Sn3Mn6ScSi3 in #187, +2.4% equibiaxial strain in (0001), other strain components zero / PET-OMat-S (machine-learned potential) / energy relative to the unstrained cell 15.15 meV/atom / mean in-plane stress, positive in tension 6.167 GPa
Sn4CuAu3 in #164, +1.6% uniaxial strain parallel to [1-100] / PET-MAD-S 1.6 (machine-learned potential) / energy relative to the unstrained cell 0.835 meV/atom / uniaxial stress, positive in tension 0.757 GPa
SiC in #44, -4.5% equibiaxial strain in (001), other strain components zero / Tersoff (force field) (remark: doubtful: it relaxed to a cell whose proportions differ from the given one's by over 8%) / energy relative to the unstrained cell 342.8 meV/atom / mean in-plane stress, positive in tension -130.5 GPa
Zn6STe5 in Cm, +2% biaxial strain in the (010) plane / DFT (PBE) / energy relative to the unstrained cell 5.473 meV/atom / mean in-plane stress, positive in tension 1.756 GPa
Pd2TeSeS2, 2D sheet, in-plane strain: -1%, biaxial / PET-OMat-S (machine-learned potential) / energy relative to the unstrained cell 1.926 meV/atom / mean in-plane stress, positive in tension -0.568 N/m
RhCuAl2 in P4/mmm, -2% biaxial strain in the (001) plane / PET-OMAD-S (machine-learned potential) / energy relative to the unstrained cell 4.182 meV/atom / mean in-plane stress, positive in tension -2.624 GPa
Mo2As2O in #166, +3% uniaxial strain parallel to [0001] / PET-MAD-S 1.6 (machine-learned potential) / energy relative to the unstrained cell 7.856 meV/atom / uniaxial stress, positive in tension 3.719 GPa
SiO2 in #46, shear strain of +4.5% between the [001] and [100] directions / non-SCC DFTB (tight binding) / energy relative to the unstrained cell 2.279 meV/atom / shear stress 0.967 GPa
SnInPt in #216, [001] axis strained by +3.6%, remaining dimensions unchanged / PET-MAD-S 1.6 (machine-learned potential) / energy relative to the unstrained cell 9.983 meV/atom / uniaxial stress, positive in tension 3.920 GPa
CdMg4O5 in I-4m2, -0.8% biaxial strain in the (001) plane / PET-OMat-S (machine-learned potential) / energy relative to the unstrained cell 0.532 meV/atom / mean in-plane stress, positive in tension -0.816 GPa
rock-salt TiN in Fm-3m, +3% biaxial strain in the (001) plane / MEAM (force field) / energy relative to the unstrained cell 35.84 meV/atom / mean in-plane stress, positive in tension 18.72 GPa
Sn2Ag5Hf in #25, +2% equibiaxial strain in (100), other strain components zero / PET-OMat-S (machine-learned potential) / energy relative to the unstrained cell 8.626 meV/atom / mean in-plane stress, positive in tension 3.309 GPa
VTiO4 in #65, under biaxial strain of -2.4% in the (100) plane / PET-OMat-S (machine-learned potential) / energy relative to the unstrained cell 21.95 meV/atom / mean in-plane stress, positive in tension -14.69 GPa
ScInBi2O6 in R3, +6.75% shear strain between [0001] and [11-20] / r2SCAN meta-GGA / energy relative to the unstrained cell 7.659 meV/atom / shear stress 2.587 GPa
VHfSe4, 2D sheet, in-plane strain: +2%, biaxial / MACE-MPA-0 (machine-learned potential) / energy relative to the unstrained cell 5.713 meV/atom / mean in-plane stress, positive in tension 1.159 N/m
Bi2Mg2Ca in #164, -3% uniaxial strain parallel to [11-20] / SevenNet-0 (machine-learned potential) / energy relative to the unstrained cell 2.209 meV/atom / uniaxial stress, positive in tension -0.781 GPa
VW3 in Cmmm, -0.5% biaxial strain in the (001) plane / PET-MAD-S 1.6 (machine-learned potential) / energy relative to the unstrained cell 1.005 meV/atom / mean in-plane stress, positive in tension -2.089 GPa
NiCu in C2/m, +2.4% shear strain between [001] and [010] / EAM (force field) / energy relative to the unstrained cell 1.617 meV/atom / shear stress 1.878 GPa
GaFe2Sb in #4, under biaxial strain of -2.4% in the (001) plane / SevenNet-0 (machine-learned potential) / energy relative to the unstrained cell 7.663 meV/atom / mean in-plane stress, positive in tension -3.816 GPa
WSSe, 2D sheet, in-plane strain: -0.8%, biaxial / CHGNet 0.3.0 (machine-learned potential) / energy relative to the unstrained cell 1.836 meV/atom / mean in-plane stress, positive in tension -1.044 N/m
NiCo2Fe in #123, +3.6% equibiaxial strain in (001), other strain components zero / SevenNet-0 (machine-learned potential) / energy relative to the unstrained cell 23.43 meV/atom / mean in-plane stress, positive in tension 5.890 GPa
AlInGa2S6 in R3, -1.5% uniaxial strain along [11-20] / DFT-LDA / energy relative to the unstrained cell 1.481 meV/atom / uniaxial stress, positive in tension -1.664 GPa
TiZr2HfO8 in #10, under biaxial strain of +1% in the (001) plane / r2SCAN meta-GGA / energy relative to the unstrained cell 2.340 meV/atom / mean in-plane stress, positive in tension 3.079 GPa
ordered TiGa0.5Al0.5 in #123, +3% uniaxial strain parallel to [110] / MACE-MPA-0 (machine-learned potential) / energy relative to the unstrained cell 5.128 meV/atom / uniaxial stress, positive in tension 3.489 GPa